compound & system & theory & remark & result \\
\hline
clean Si$_{0.5}$Ge$_{0.5}$(100)-p(2×2) with buckled dimers & reaction PH3 → PH2* + H*, 1.22 nm² slab cell, gas phase at 10 Pa & transition-state theory on rev-vdW-DF2//r2SCAN+rVV10 & this method missed its lab check on sticking probabilities; a lower path may exist; one random arrangement of the alloy & Arrhenius activation energy of the reaction from the adsorbed state at 250 °C 0.41 eV; log10 k$_{fwd}$ (k$_{fwd}$ in s⁻¹, adsorbed reactant) at 250 °C 8.6; log10 of the rate constant of the reverse reaction in s⁻¹ at 250 °C 5.1; log10 of the forward rate per site in s⁻¹ at 250 °C, ignoring the reverse reaction 4.6 \\
glassy Nb$_2$O$_5$ & reaction Nb-O + H2O → Nb-OH + H-O of one molecule with one Nb-O bond, one representative site, d(Nb–O) = 2 Å, ∠Nb–O–Nb = 163°, attacked Nb bound to 6 O, leaving O to 2 Nb & transition-state theory on r2SCAN+rVV10 & not checked against measurements; a learned potential made the glass; other bonds change too; the search is unsure in glasses with a metal; rough, as the saddle's unstable mode wasn't resolved; the attacked bond doesn't fully break; no tunnelling or back reaction & base-10 logarithm of the per-bond reaction rate in s⁻¹ under equilibrium with the gas phase (p = 1 bar, T = 400 °C) 0.4; base-10 logarithm of the per-bond reaction rate in s⁻¹ under equilibrium with the gas phase (p = 1 bar, T = 900 °C) 2.1 \\
isolated neutral Mn–Zn atom pair & pair energy minus the sum of the isolated-atom energies, lowest state found & scalar-relativistic PBE0 & not checked against measurements & interaction energy ΔE$_{int}$ at 0.6 Å 634.6 eV; interaction energy ΔE$_{int}$ at 0.7 Å 365.4 eV; interaction energy ΔE$_{int}$ at 0.8 Å 223.6 eV; interaction energy ΔE$_{int}$ at 0.9 Å 140.7 eV; interaction energy ΔE$_{int}$ at 1 Å 89.61 eV; interaction energy ΔE$_{int}$ at 1.1 Å 58.02 eV \\
gas-phase reaction MoF(OH)4 → MoF(OH)3 + OH & - & PBE0-D3(BJ) & - & interatomic distance from molybdenum to the oxygen atom of the leaving ligand in the reactant 1.875 Å; cumulative Wiberg-Mayer bond order of the leaving ligand to the remaining fragment 1.00; relaxed force constant of the dissociating bond 407 N/m; Bader fragment charge of the leaving ligand before dissociation -0.49 e; bond snapping energy (electronic, unrelaxed fragments) 378 kJ mol⁻¹ \\